hybrid DFT (HSE06) predicts that Ga2N4SnZn (Pc) has a computed smallest direct band-gap energy Eg,dir of 2.14 eV.